Formula & Space group & Case & Theory & Remark & Result \\
\hline
(101) surface of α-cristobalite SiO2 with 4.9 Q³ silanols per nm² & - & reaction Al-O-H* + Sn(NMe2)4 → Al-O-Sn(NMe2)3* + HNMe2 (next cycle's ligand exchange; following O-H* + AlMe3 → O-AlMe2* + CH4 and then O-AlMe2* + H2O → O-AlMe(OH)* + CH4 and then O-AlMe(OH)* + H2O → O-Al(OH)2* + CH4; the grafted Al is bonded to one O and one OH of the surface), simulation box cross-sectional area: 1.63 nm2 & r²SCAN+rVV10 & the starting surface has a lower form & highest occupied level of the slab (after the step, with any gaseous product gone, relative to vacuum) -5.47 eV; lowest unoccupied level of the slab (after the step, with any gaseous product gone, relative to vacuum) -2.06 eV; change in the cell's outward dipole (after the step, with any gaseous product gone, from the surface before the step) 0.81 e Å \\
ScAl & Pm-3m & vacancy-mediated migration of Mo, occupying the Al lattice site, associated with a missing Al atom & RPBE on r²SCAN geometries & not checked against measurements; the whole cell distorts, so it may depend on the cell's size; an upper bound; activation energies built on it missed their lab check & migration barrier (in all three dimensions) 2.60 eV; top of the highest hop in which the guest moves (above the lowest guest-vacancy pair) 2.45 eV \\
rearranged form of fluorinated monoclinic HfO2(-111), with F, then modified (O replaced by 2 F: 1.5 per nm²) & - & recoil ejection of HfF5 from the surface, kick away from the surface along its normal, on HfF5 as a whole incl. bridging ligands, 2 Hf-O, 1 Hf-F and 5 F-Hf anchoring bonds, Hf 3.77 Å below the topmost atom, 1.31 nm² cell, 0 K & r²SCAN & - & mean Bader charge of the F bonded to it (before the kick) -0.79 e; mean Bader charge of the Hf bonded to it (before the kick) 2.71 e; mean Bader charge of the O bonded to it (before the kick) -1.29 e \\
reaction SiH3CH3* → CH3* + SiH3* on Si-terminated MnP-type RhSi(011) (axes b < a < c) precovered with 8.8 CH3 per nm² & - & slab area 1.58 × 10⁻¹⁴ cm² per cell & RPBE//rev-vdW-DF2 & the layer has a lower arrangement that the search missed; counts from the reactant's rearranged layer; the top may be too high, as its layer is in a higher form than the reactant's; the search may have missed a lower arrangement of the layer; only an estimate, as no saddle converged & energy of the transition state relative to the gas-phase reactant 4.41 eV \\
copper & Fm-3m & Ni-P complex formed by replacing two Cu atoms with one Ni and one P, 108-site supercell, pair separation 4.39 Å, lattice-site separation 4.37 Å, 2 common host neighbors & RPBE on rescaled r²SCAN geometries & the same calculation in r2SCAN missed its lab check on indium's pairs in Cu and Ag; may not be converged with the k-mesh & binding energy (positive if they attract) 0.003 eV \\
gas-phase proton-transfer reaction In(CH3)3 + CH3SH → In(CH3S)(CH3)2 + CH4 & - & - & transition-state theory with Eckart tunneling on PW6B95-D3(BJ)//ωB97X-D3(BJ) & the same calculation in ωB97M-V missed its lab check on rates & log10 of the rate constant in cm³ molecule⁻¹ s⁻¹ (100 °C, high-pressure limit) -19.8; log10 of the rate constant in cm³ molecule⁻¹ s⁻¹ (200 °C, high-pressure limit) -18.8; log10 of the rate constant in cm³ molecule⁻¹ s⁻¹ (300 °C, high-pressure limit) -18.0; log10 of the rate constant in cm³ molecule⁻¹ s⁻¹ (400 °C, high-pressure limit) -17.5 \\
the 180° domain wall on (100) in tetragonal Pb0.667Ca0.333TiO3 & - & one random arrangement of 180 sites & r²SCAN+rVV10 & - & lattice constant a (of a single domain) 3.845 Å; lattice constant c (of a single domain) 4.159 Å \\
monoclinic zirconia & P21/c & complex formed by Ta substituting for Zr and Y substituting for Zr, charge +1, spin 1/2, about C1 symmetry, nucleus: Zr with 7 O at 2.03 to 2.34 Å, 2.17 Å from the atom with the most spin & r²SCAN on HSE06 geometries & - & quadrupole coupling eQVzz/h of ⁹¹Zr 22.2 MHz; net spin on the atom (in its Voronoi cell) -0.016 electrons \\
dissociation of adsorbed Si2H6 into 2 adsorbed SiH3 on the Si-terminated NbSi2(10-12) surface precovered with 5.2 I per nm² & - & slab area 1.53 × 10⁻¹⁴ cm² per cell & RPBE//rev-vdW-DF2 & not checked against measurements; the surface itself rearranges; an adsorbed state may be short-lived; the layer rearranges into a higher form than its reference, and a lower one may exist & reaction energy (each species adsorbed separately) -0.80 eV \\
(CH3)2NNH2 adsorbed on Co(0001) & - & - & detailed balance with unit sticking on optB88-vdW//rev-vdW-DF2 & the same calculation in rev-vdW-DF2 missed its lab check on binding energies & log10 of the desorption rate constant in s⁻¹ (200 °C) 4.2; log10 of the desorption rate constant in s⁻¹ (300 °C) 6.5; log10 of the desorption rate constant in s⁻¹ (400 °C) 8.1 \\
MgZn7Se8 & F-43m & Au at an interstitial site, ordered alloy & r²SCAN & - & Bader charge of the Au atom (defect charge +1) -0.11 e; Bader charge of the Au atom (defect charge 0) -0.40 e; Bader charge of the Au atom (defect charge -1) -0.70 e \\
Mo(110) with one threefold-site O atom per two top-layer Mo atoms (2×1 periodicity) & - & C atom (in C3H8N; bonded to 3 H and C) of reacted Zr(NEtMe)4 (split into C9H24N3Zr (on Mo and O) and C3H8N (on Mo)), surface coverage 0.55 nm⁻² & r²SCAN on r²SCAN+rVV10 geometries & other products may be lower & Bader charge of C (ground state) 0.07 e; Bader charge of C (with the core hole, counting its charge) -1.09 e; adsorbate's gain of Bader electrons with the core hole (which overstates the charge transfer) 0.42 \\
aluminum nitride & P63mc & periodically ordered alloy containing 1 B_Al per 4 Al lattice sites, wurtzite structure, neutral Al3BN4 cell of symmetry Cm, B fills whole (0001) planes, in tension along [0001], other stresses relaxed & r²SCAN & not checked against measurements; the cell distorts with no load, and only one orientation of that was followed; B has broken a bond, so the cell is no longer wurtzite; earlier instabilities weren't tested & ideal tensile strength (first peak of the true stress) 54.4 GPa; engineering tensile strain at the peak stress 17.5 %; change in the ideal tensile strength from the pure host's 27.3 % \\
hydroxylated wurtzite ZnO(0001) with 5.6 bridging OH/nm² & - & reaction O-SnBr3* + H2O → O-SnBr2(OH)* + HBr (co-reactant's ligand exchange; following O-H* + SnBr4 → O-SnBr3* + HBr; the grafted Sn is bonded to one O and one OH of the surface), slab model with a 1.08 nm² lateral cell & r²SCAN+rVV10 & other bonds change too; the polar slab has an unscreened field; the reference surface relaxed to a lower form & length of the new Sn-O bond in the product 2.08 Å \\
vitreous MgAl2O4 & - & reaction Al-O + HF → Al-F + H-O of one molecule with one Al-O bond, for one 1.84 Å Al–O bond chosen for a low-energy transition state, attacked Al bonded to 5 O, leaving O bonded to 2 Al and 1 Mg at 94° and 141° to that bond & r²SCAN+rVV10 & barely checked against measurements; a learned potential made the glass; probably about 0.2 eV too low, to judge by coupled cluster on molecules; the search is unsure in glasses with a metal; the attacked bond doesn't fully break & transition-state energy (relative to the free gas and the empty glass) -0.31 eV; activation barrier (from the molecule's lowest state beside the bond) 0.26 eV \\
β-Si3N4(0001) with surface densities of 6.0 nm⁻² for NH2 and 6.0 nm⁻² for NH & - & band of the wag of NH2 bonded to Hf (mixed with the torsion of NH2 bonded to Hf; the higher in wavenumber of 2 such; one mode per cell) at the reacting site after the step N-Hf(NH2)(NMe2)2* + NH3 → N-Hf(NH2)2(NMe2)* + HNMe2 (earlier: Hf(NMe2)4 binds at N-H and loses NMe2 as HNMe2, then NH3 replaces the grafted group's NMe2 with NH2, releasing HNMe2), computational cell 1.5 nm² in area & r²SCAN+rVV10 & the product may have lower forms & share of the named motion in the band 51 % \\
orthorhombic (Pca2_1) ZrO2(111) ferroelectric capacitor with Ru(0001) electrodes at zero bias & - & 10 cation planes thick, hcp Ru strained to fit the film, abrupt single-domain model, polarization counted from cubic fluorite, planes counted from the interface that the polarization points away from & r²SCAN+rVV10 & not checked against measurements & out-of-plane polar cation-anion offset in cation plane 7 0.18 Å; out-of-plane polar cation-anion offset in cation plane 8 0.18 Å; out-of-plane polar cation-anion offset in cation plane 9 0.18 Å; out-of-plane polar cation-anion offset in cation plane 10 0.23 Å \\
reaction Cu(hfac)(vtms)* → Cu(CF3C(O)CC(CF3)O)(vtms)* + H* on Al-terminated θ-CuAl2(001) precovered with 13.7 H per nm² & - & 1.83 nm² cell, hfac: hexafluoroacetylacetonate, vtms: vinyltrimethylsilane, SiC5H12 & optB88-vdW//rev-vdW-DF2 & the same calculation in rev-vdW-DF2 missed its lab check on clean surfaces' barriers; the barrier may be far too high, as the path may not begin at the reactant's lowest pose; the surface itself rearranges; the layer rearranges into a higher form than its reference, and a lower one may exist; may include a further rebuilding of the surface & energy of the transition state relative to the gas-phase reactant 0.03 eV \\
SiO2 on Si0.5Ge0.5(001) with the in-plane lattice parameter of the Si0.5Ge0.5 fixed to that of Si & - & Si dangling bond (backed by two Si and one Ge, a model of the Pb1 centre) near the interface, 1.0 Å into the Si0.5Ge0.5 from interface 1, total charge 0, reaction: Si• + H2O → Si-OH + H & r²SCAN & one path at one site in one model; the released atom ends up bonded, not free; an end point may not be fully relaxed; not checked against measurements & energy of the initial state relative to the neutral dangling bond alone and H2O in the gas -0.33 eV; energy of the transition state relative to the neutral dangling bond alone and H2O in the gas 1.43 eV \\
dissociation of adsorbed Si2H6 into SiH3SiH2* and H* on Ni-terminated δ-Ni2Si(100) (lattice parameters b < a < c) bearing 5.7 Cl atoms per nm² & - & slab area 1.05 × 10⁻¹⁴ cm² per cell & optB88-vdW//rev-vdW-DF2 & the same calculation in rev-vdW-DF2 missed its lab check on clean surfaces' barriers; the barrier may be too high, as the path starts above the reactants' lowest state; the saddle has no imaginary mode on a rigid slab & energy of the transition state relative to the gas-phase reactant -0.79 eV; energy of the transition state less that on the clean surface, both relative to the gas 1.88 eV \\
gas-phase protolytic ligand exchange between SnCl4 and HN(CH3)2 forming Sn(N(CH3)2)Cl3 and HCl & - & - & transition-state theory with Eckart tunneling on PBE0-D3(BJ)//ωB97X-D3(BJ) & the same calculation in ωB97M-V missed its lab check on rates & log10 of the rate constant in cm³ molecule⁻¹ s⁻¹ (100 °C, high-pressure limit) -18.9; log10 of the rate constant in cm³ molecule⁻¹ s⁻¹ (200 °C, high-pressure limit) -17.7; log10 of the rate constant in cm³ molecule⁻¹ s⁻¹ (300 °C, high-pressure limit) -17.1; log10 of the rate constant in cm³ molecule⁻¹ s⁻¹ (400 °C, high-pressure limit) -16.7 \\
clean (101)-oriented anatase-type TiO2 surface & - & Cl atom (bonded to Si, and to Ti of the surface) of intact adsorbed SiMe3Cl, surface coverage 0.86 nm⁻² & r²SCAN+rVV10 & at best metastable, as a reacted form is lower & bond length Cl-Si 2.12 Å; bond length Cl-Ti (to the surface) 2.78 Å; height above the adsorbate-free surface's top heavy atom 1.8 Å \\
4H-SiC & P63mc & K on C's site, 4H polytype, hexagonal (h) C site, charge +1, 2 unpaired electrons, no free-carrier scattering, 1e20 defects/cm³ & HSE06 (partly with r²SCAN force constants) + T-matrix and Boltzmann transport & the same calculation in r2SCAN missed its lab check on dopants that give free carriers; the defect's scattering is probably a little low; leaves out scattering by the defect's spin or reorientation; from a small supercell, whose images affect the defect strongly & lattice thermal conductivity at 300 K (perpendicular to c) 189 W/(m K); lattice thermal conductivity at 300 K (along c) 164 W/(m K) \\
amorphous In-Zn oxide (In:Zn = 1:2) & - & In atom (bonded to 5 O; 2.45 Å from the defect) at an O vacancy (charge +2; the missing O was bonded to 3 In and 1 Zn; nearest metals In at 2.2 Å, Zn at 2.2 Å, In at 2.5 Å, In at 2.5 Å and Zn at 3.2 Å) & HSE06 on r²SCAN geometries & such values missed their lab check, which had only other elements; a learned potential made the glass; includes a lasting rearrangement of the glass; the sign means little, as η is near 1 & quadrupole coupling C_Q of ¹¹⁵In 274 MHz \\